Computed values

When Sr3HfRuO7 [I4mm] is calculated with r2SCAN meta-GGA (remark: has imaginary modes; without LO-TO splitting), the highest optical phonon frequency at Γ is 718 1/cm.

When Be4TeO7 [F-43m] is calculated with r2SCAN meta-GGA (remark: signs depend on the cell's orientation), the electrooptic constant r41 is -0.60 pm/V.

We ran r2SCAN meta-GGA on CuDy2BaO5 [Pnma] (at a temperature of 600 K) and found that its ω at 50% κph accumulation (100 nm grains) is 56 1/cm and its ω at 90% κph accumulation (100 nm grains) is 186 1/cm.

We ran HSE06 + SOC on electrons as charge carriers in CuAu-ordered AlCuS2 and found that its 300 K Seebeck coefficient when doped to 1e+18 carriers per cubic centimeter is -322 μV K⁻¹, its 300 K Seebeck coefficient when doped to 1e+19 carriers per cubic centimeter is -144 μV K⁻¹ and its 300 K Seebeck coefficient when doped to 1e+20 carriers per cubic centimeter is -70 μV K⁻¹.

When electrons as charge carriers in MoSb2O6 [P-1] is calculated with r²SCAN + SOC, the 300 K Seebeck coefficient when doped to 1e+18 carriers per cubic centimeter is -576 μV K⁻¹, the 300 K Seebeck coefficient when doped to 1e+19 carriers per cubic centimeter is -378 μV K⁻¹, the 300 K Seebeck coefficient when doped to 1e+20 carriers per cubic centimeter is -181 μV K⁻¹ and the 300 K Seebeck coefficient when doped to 1e+21 carriers per cubic centimeter is -28 μV K⁻¹.

When Zn7MgO8 [P3m1] is calculated with r2SCAN meta-GGA (remark: signs depend on the cell's orientation), the NLO coefficient d33 is -15.7 pm/V, the NLO coefficient d31 is 5.78 pm/V and the NLO coefficient d22 is -0.93 pm/V.

When mobile holes (h⁺) in cubic CaCsBr3 is calculated with r²SCAN + SOC, the 600 K Seebeck coefficient when doped to 1e+18 carriers per cubic centimeter is 757 μV K⁻¹, the 600 K Seebeck coefficient when doped to 1e+19 carriers per cubic centimeter is 559 μV K⁻¹, the 600 K Seebeck coefficient when doped to 1e+20 carriers per cubic centimeter is 362 μV K⁻¹ and the 600 K Seebeck coefficient when doped to 1e+21 carriers per cubic centimeter is 176 μV K⁻¹.

We ran r2SCAN meta-GGA on CoSc3C4 [Immm] and found that its formation energy from the elements is -0.5 eV atom⁻¹.